- Co3(C4O4)2(OH)2 [C2/m]: r²SCAN net magnetic moment μ 0.4 μ_B/atom
- Ru5V4Li [No. 123]: r²SCAN net magnetic moment μ 0.1 μ_B/atom
- FeV2O6 [P-1]: r2SCAN+U net magnetic moment μ 0.0 μ_B/atom
- Ni4CeB [No. 191]: r²SCAN net magnetic moment μ 0.0 μ_B/atom
- Bi2MoTi4 [No. 140]: r²SCAN net magnetic moment μ 0.0 μ_B/atom
- Na2ThPuF8 [I-4m2]: r²SCAN net magnetic moment μ 0.5 μ_B/atom
- Ba4Sr15La [P4/mmm]: r²SCAN net magnetic moment μ 0.1 μ_B/atom
- HgNaCsF6 [No. 149]: r²SCAN net magnetic moment μ 0.0 μ_B/atom
- NiEu2RaO5 [No. 71]: r2SCAN+U net magnetic moment μ 0.0 μ_B/atom
- GaCr2V6 [No. 12]: r²SCAN net magnetic moment μ 0.0 μ_B/atom
- Al2Cu3CoHf2 [No. 156]: r²SCAN net magnetic moment μ 0.0 μ_B/atom
- Mn2K3Cl2F5 [No. 139]: r2SCAN+U net magnetic moment μ 0.0 μ_B/atom
- iron germanium sulfide [No. 62]: r²SCAN net magnetic moment μ 0.0 μ_B/atom
- CoHgCs2Cl6 [No. 225]: r2SCAN+U+rVV10 net magnetic moment μ 0.0 μ_B/atom
- Al4Ir2Mn [No. 166]: r²SCAN net magnetic moment μ 0.5 μ_B/atom
- IrCu2K2O6 [No. 166]: r2SCAN+U net magnetic moment μ 0.0 μ_B/atom
- Ni2Pd6Au [C2/m]: r²SCAN net magnetic moment μ 0.4 μ_B/atom
- Cu3YPb2Sr2O8 [No. 53]: r²SCAN net magnetic moment μ 0.0 μ_B/atom
- GdRbP2S6 [No. 2]: r2SCAN+rVV10 net magnetic moment μ 0.7 μ_B/atom
- RbMnBr3 [P63cm]: r2SCAN+U+rVV10 net magnetic moment μ 0.0 μ_B/atom
- Co2SrP2N [No. 139]: r²SCAN net magnetic moment μ 0.1 μ_B/atom
- Sn2MnY2 [No. 12]: r²SCAN net magnetic moment μ 0.0 μ_B/atom
- SnCo2Y5 [No. 140]: r²SCAN net magnetic moment μ 0.0 μ_B/atom
- Fr2GdF6 [P-62m]: r²SCAN net magnetic moment μ 0.9 μ_B/atom
- Cu4LaSr2O8 [No. 65]: r²SCAN net magnetic moment μ 0.0 μ_B/atom
- Ag2Rb3HP4O14 [No. 2]: r²SCAN net magnetic moment μ 0.0 μ_B/atom
- C16H12Mn3N2O16 [No. 2]: r2SCAN+rVV10 net magnetic moment μ 0.0 μ_B/atom
- AgCa2Sr8 [No. 71]: r²SCAN net magnetic moment μ 0.1 μ_B/atom
- CuKSbBr6 [No. 5]: r2SCAN+rVV10 net magnetic moment μ 0.0 μ_B/atom
- CrNi2Rh [Pmm2]: r²SCAN net magnetic moment μ 0.0 μ_B/atom
- ZnIr4Y5 [No. 123]: r²SCAN net magnetic moment μ 0.0 μ_B/atom
- SrCaFeNbO6 [F-43m]: r2SCAN+U net magnetic moment μ 0.0 μ_B/atom